Computed values

[PBE linear response] Mn2Ni6H (Fm-3m), transition: Curie: Weiss temperature from linear-response exchange parameters = 982 K
[r2SCAN linear response] CoICl (I2_12_12_1), transition: Néel: Weiss temperature from linear-response exchange parameters = -138 K, energy width of the spin-wave dispersion from a linear-response (LR) calculation = 25 meV, spin-wave velocity (linear response) = 10.0 km s⁻¹